Simulation summary

When rhenium substituting for titanium in ZrTiSe4 (P2/m, monoclinic) (1 in every 4 substituted) is calculated with rVV10, the substitution energy is 3.50 eV.

We ran PBEsol+D3 on tellurium substituting for sulfur (site 2 of 3) in orthorhombic Cu3AsS4 (1 in every 16 substituted) (remark: doubtful: it includes the strain energy of another functional's geometry) and found that its substitution energy is 1.35 eV.

When strontium substituting for barium in BaTa4O6 (P4/mmm, tetragonal) (1 in every 4 substituted) is calculated with DFT-PBEsol, the substitution energy is 0.28 eV.

We ran SCAN+rVV10 on zirconium substituting for lead in lead diselenide (PbSe2) (I4/mcm, tetragonal) (1 in every 8 substituted) (remark: doubtful) and found that its substitution energy is -1.60 eV.

When gallium substituting for zinc (site 1 of 2) in CdZn4O5 (I-4m2, tetragonal) (1 in every 20 substituted) is calculated with r2SCAN+rVV10, the substitution energy is -0.85 eV.

We ran hybrid DFT (HSE06) on tin substituting for magnesium in magnesium cyanamide (MgCN2) (R-3m, rhombohedral) (1 in every 8 substituted) and found that its substitution energy is 4.77 eV.

We ran BLYP on silver substituting for magnesium in Mg4IrCu (I422, tetragonal) (1 in every 32 substituted) (remark: doubtful: it includes the strain energy of another functional's geometry) and found that its substitution energy is 0.56 eV.

We ran DFT (LDA) on lead substituting for bismuth in K2ScBiTe4 (P2/m, monoclinic) (1 in every 4 substituted) (remark: doubtful: it includes the strain energy of another functional's geometry) and found that its substitution energy is 0.46 eV.

When germanium substituting for gallium (site 3 of 4) in InGa4P4As (Imm2, orthorhombic) (1 in every 12 substituted) is calculated with hybrid DFT (HSE06), the substitution energy is 1.96 eV.

We ran PET-OMAD-S (machine-learned potential) on yttrium substituting for barium in Ba2CuO3 (Immm, orthorhombic) (1 in every 10 substituted) and found that its substitution energy is -1.96 eV.

We ran DFT-PBEsol on antimony substituting for tin (site 2 of 2) in Sr9Sn3O2 (P-3m1, trigonal) (1 in every 6 substituted) and found that its substitution energy is -0.34 eV.

When Si substituting for As in Pa3As4 (I-43d) (1 in 16) is calculated with DFT (r2SCAN), the substitution energy is 1.35 eV.

We ran r2SCAN+D3(BJ) on bismuth substituting for platinum in TiPtTe4 (P-3m1, trigonal) (1 in every 4 substituted) and found that its substitution energy is 2.11 eV.

When ruthenium substituting for tin in atokite (Pd3Sn) (1 in every 8 substituted) is calculated with DFT (r2SCAN), the substitution energy is 3.02 eV.

When aluminum substituting for tin in 312 MAX phase Hf3C2Sn (1 in every 6 substituted) is calculated with hybrid DFT (HSE06) (remark: doubtful), the substitution energy is 0.04 eV.

We ran vdW-DF2 on tantalum substituting for molybdenum (site 1 of 2) in Nb4WMo3 (P4/mmm, tetragonal) (1 in every 12 substituted) (remark: doubtful: it includes the strain energy of another functional's geometry) and found that its substitution energy is 0.25 eV.